DFT results

rev-vdW-DF2 predicts that Zr3Pt3Ge2C in I-4m2 has a directional harmonic mean hole mass ⟨1/mh*⟩⁻¹ of 0.272 m_e. r²SCAN predicts that Sr2YBiO6 in C2/m (remark: doubtful) has a directional harmonic mean hole mass ⟨1/mh*⟩⁻¹ of 1.671 m_e.